{"compound": "ZnTe (dopant: P, doping density: 10^19.1/cm³, growth: 1000 °C at anion share 0.2)", "method": "r2SCAN", "log₁₀ of the free-hole density nh in cm⁻³": 19.10, "log10(compensating charge concentration [cm^-3])": 13.87, "solute supersaturation Δμ [eV]": -0.744}
{"compound": "GaAs (dopant: Zn, doping density: 10^18/cm³, growth: 650 °C at anion share 0.5)", "method": "HSE (33% exact exchange) defect energies in mass action", "log₁₀ of the free-hole density nh in cm⁻³": 17.92, "solute supersaturation Δμ [eV]": -0.608}